Calculated properties

Compound, Symmetry, Functional, Poisson's ratio (Hill), Isotropic aggregate V_P [km/s], Polycrystalline transverse sound velocity [km/s], Debye temperature from elastic constants [K]
KSrP, F-43m, DFT (PBEsol), 0.288, 4.289, 2.341, 242.5
Zn4Te3Se, Cm, DFT (r2SCAN), 0.245, 2.437, 1.416, 149.6